hybrid DFT (HSE06) predicts that Sr2RhAg in P4/mmm has a bulk modulus K of 38 GPa. hybrid DFT (HSE06) predicts that Rh2Ba2Si3Ge3 in C2 has a calculated band gap of 0.00 eV. DFT-PBEsol gives Zn3MgTe3Se in Amm2 (remark: doubtful) a static relative permittivity of 11.1. DFT-PBEsol gives PtPd3Te4 in C2/m a mean nearest-neighbour (NN) distance of palladium for a coordination number of 8 of 2.793 Å and a mean nearest-neighbour (NN) distance of platinum for a coordination number of 8 of 2.786 Å. r2SCAN+SOC predicts that Rb2NaInBr4 in P2/m has a calculated Eg^dir of 3.350 eV. r2SCAN+D3(BJ) predicts that Pd2Te2IBr3 in Pm has a cell volume per atom of 27.6 Å³ per atom. MACE-MPA-0 (machine-learned potential) predicts that SnMnSrSb in Cmcm (remark: doubtful: it relaxed to a cell whose proportions differ from the given one's by over 8%) has a θD^el of 187.6 K. DFT-PBEsol gives ZrLiNaF6 in P312 a bulk modulus K of 31 GPa. hybrid DFT (HSE06) predicts that InIr2Sc3 in P4/mmm has a cell volume per atom of 18.7 Å³ per atom. DFT (r2SCAN) gives Al2Ag2MgSr in C2/m a N(E) within ~0.4 eV of EF of 0.367 states/eV per atom and a maximum zone-centre vibrational frequency of the computational cell of 288.1 cm⁻¹. hybrid DFT (HSE06) gives Ga2CuLiSe2S2 in C2 (ε_biax = -1.2% in the (010) plane) (remark: without LO-TO splitting) a maximum zone-center phonon frequency (no LO-TO splitting) of 399 cm⁻¹. MACE-MPA-0 (machine-learned potential) gives AuIr2Y3 in P4/mmm a cell volume per atom of 21.4 Å³ per atom. DFT (r2SCAN) gives SnAu2 in P4/nmm a cell volume per atom of 20.5 Å³ per atom. DFT (r2SCAN) predicts that Zn2Zr3Hf in P4mm (constrained to the HfZr3Au2 lattice) has an average nearest-neighbour interatomic distance of 2.954 Å and an avg. NN distance at the Zn site (12 neighbors) of 3.066 Å. DFT-PBEsol gives Zr3CdN4 in I4/mmm a lowest zone-center optical phonon frequency (negative if imaginary) of 120.0 cm⁻¹. PET-OMat-S (machine-learned potential) predicts that MnAu2 in I4/mmm has a cell volume per atom of 16.9 Å³ per atom.